The reaction MoO2Cl2 → MoO2Cl* + Cl* at a full inhibitor layer of thiophene (bound by thiophene → C4H3S* + ½ H2; 3.9 per nm²), less one molecule per cell, on TiN (100), bare (1.78 nm² periodic slab model) was studied in r2SCAN+rVV10 (remark: not checked against measurements; its electronic state is in doubt; the inhibitors move aside, over an unknown barrier), where its saddle-point energy relative to the isolated reactants equals -3.48 eV, its change in transition-state energy on inhibition, inhibited minus uninhibited, most favourable site on each surface equals 0.47 eV and its adsorbed-product state energy with respect to the isolated reactants equals -3.95 eV.
The reaction Al-O + H2S → Al-SH + H-O of one molecule with one Al-O bond in amorphous Al₂O₃ network (average of 2 typical bonds) was studied in rev-vdW-DF2 on r2SCAN+rVV10 geometries (remark: barely checked against measurements; a learned potential made the glass; probably about 0.2 eV too low, to judge by coupled cluster on molecules; the search is unsure in glasses with a metal; many such bonds gave no path; the molecule may have easier ways to react; at some sites the attacked bond doesn't fully break; at some sites it includes a lasting rearrangement of the glass), where its reaction barrier measured from the free molecule and the empty glass equals 4.39 eV.
Within optB88-vdW//r2SCAN+rVV10, the reaction [C4H9S]* + HfCl4 → Cl* + [C4H9S]HfCl3 at a full inhibitor layer of butanethiol (bound by BuSH + OH* → C4H9S* + H2O; 3.3 per nm²) on non-crystalline HfO₂ with 6.7 surface OH groups per square nanometer (1.19 nm² periodic slab model) (remark: not checked against measurements; from a constrained structure, not a true saddle; one patch of a glass that a learned potential made; the products lie above the transition state) is found to have a saddle-point energy relative to the isolated reactants of -0.47 eV.
The reaction CoCp(CO)2 → Co(C5H5)(CO)* + CO* (CoCp(CO)2 = dicarbonyl(cyclopentadienyl)cobalt) at a full inhibitor layer of acetylacetone (enol) (bound by Hacac → C5H7O2* + ½ H2; 2.5 per nm²) on bare Ru(0001) (1.57 nm² cell) was studied in optB88-vdW//r2SCAN+rVV10 (remark: not checked against measurements; its electronic state is in doubt; the inhibitors move aside, over an unknown barrier; the top may be a constrained point on the way into the layer), where its saddle-point energy relative to the isolated reactants equals 0.07 eV.
The reaction O-H* + Ru(dmpd)2 → O-Ru(dmpd)* + Hdmpd (Ru(dmpd)2 = bis(2,4-dimethylpentadienyl)ruthenium) at a full inhibitor layer of (dimethylamino)trimethylsilane (bound by SiMe3(NMe2) + H* → SiC3H9* + C2H7N; 2.8 per nm²), less one molecule per cell, on amorphous SiO2 with 4.1 OH per nm² (1.45 nm² cell) was studied in optB88-vdW//r2SCAN+rVV10 (remark: not checked against measurements; one patch of a glass that a learned potential made; the slab has a lower form), where its saddle-point energy relative to the isolated reactants equals 0.21 eV, its E_a from the adsorbed state equals 1.23 eV, its change in transition-state energy on inhibition, inhibited minus uninhibited, most favourable site on each surface equals 0.48 eV, its adsorbed-product state energy with respect to the isolated reactants equals -0.16 eV and its overall energy change of reaction from isolated reactants to isolated products equals 0.71 eV.
Within optB88-vdW//r2SCAN+rVV10, the reaction HfCp(NMe2)3 → Hf(C5H5)(NMe2)2* + NMe2* (HfCp(NMe2)3 = (cyclopentadienyl)tris(dimethylamido)hafnium) at a full inhibitor layer of trimethoxy(phenyl)silane (bound by SiPh(OMe)3 → SiC9H13O3* + ½ H2; 1.3 per nm²) on bare tungsten(110) (1.48 nm² periodic slab model) (remark: not checked against measurements; from a constrained structure, not a true saddle) is found to have a saddle-point energy relative to the isolated reactants of 2.32 eV, an E_a from the adsorbed state of 3.73 eV and a change in transition-state energy on inhibition, inhibited minus uninhibited, most favourable site on each surface of 4.55 eV.
The reaction N-H* + HfCl4 → N-HfCl3* + HCl at a full inhibitor layer of acetic acid (bound by AcOH + NH2* → C2H3O2* + NH3; 4.3 per nm²) on amorphous Si₃N₄ film surface with NH₂ and NH site densities of 4.3 and 4.3 nm⁻², respectively (1.16 nm² periodic slab model) was studied in ωB97M-V//r2SCAN+rVV10 (remark: not checked against measurements; its edge-sharing tetrahedra may be unusually reactive; one patch of a glass that a learned potential made; the slab has a lower form), where its saddle-point energy relative to the isolated reactants equals 0.31 eV, its E_a from the adsorbed state equals 2.26 eV, its change in transition-state energy on inhibition, inhibited minus uninhibited, most favourable site on each surface equals 1.63 eV, its adsorbed-product state energy with respect to the isolated reactants equals 0.16 eV and its overall energy change of reaction from isolated reactants to isolated products equals 0.18 eV.
Within rev-vdW-DF2 on r2SCAN+rVV10 geometries, the reaction C=C + H2O → C(OH)-CH of one molecule with one C=C bond in C₉₆H₅₄ model of a-C:H at 36 at% H (average of 3 typical bonds) (remark: barely checked against measurements; the glass is a bond-switching model; probably about 0.2 eV too low, to judge by coupled cluster on molecules) is found to have a reaction barrier measured from the free molecule and the empty glass of 2.53 eV and an activation energy E_a from the lowest-energy pre-reaction state at the bond of 2.35 eV.
Within optB88-vdW//r2SCAN+rVV10, the reaction Mo(CO)6 → Mo(CO)5* + CO* at a full inhibitor layer of 1-hexyne (bound by BuCCH → C6H9* + ½ H2; 5.9 per nm²) on bare molybdenum(110) (1.54 nm² periodic slab model) (remark: not checked against measurements; from a constrained structure, not a true saddle) is found to have a saddle-point energy relative to the isolated reactants of 5.18 eV, an E_a from the adsorbed state of 5.64 eV and a change in transition-state energy on inhibition, inhibited minus uninhibited, most favourable site on each surface of 9.50 eV.
The reaction O-H* + MoO2Cl2 → O-MoOCl2(OH)* at a full inhibitor layer of butylphosphonic acid (bound by BuPO3H2 + OH* → PC4H10O3* + H2O; 4.7 per nm²), less one molecule per cell, on non-crystalline Ta₂O₅ with 4.7 surface OH groups per square nanometer (1.27 nm² periodic slab model) was studied in rev-vdW-DF2//r2SCAN+rVV10 (remark: not checked against measurements; a surface atom is drawn up, over an unknown barrier; an unconfirmed saddle; one patch of a glass that a learned potential made; the reference layer relaxed to a lower form; the slab has a lower form), where its saddle-point energy relative to the isolated reactants equals 1.06 eV, its E_a from the adsorbed state equals 2.06 eV and its change in transition-state energy on inhibition, inhibited minus uninhibited, most favourable site on each surface equals 2.49 eV.
Within PBE0-D3(BJ) on r2SCAN+rVV10 geometries, the reaction Zr-O + H2O → Zr-OH + H-O of one molecule with one Zr-O bond in amorphous ZrSiO₄ network (average of 3 typical bonds) (remark: barely checked against measurements; a learned potential made the glass; probably about 0.2 eV too low, to judge by coupled cluster on molecules; the search is unsure in glasses with a metal; at some sites the attacked bond doesn't fully break; at some sites a higher saddle may lie on the way; at some sites it includes a lasting rearrangement of the glass) is found to have a reaction barrier measured from the free molecule and the empty glass of 1.28 eV.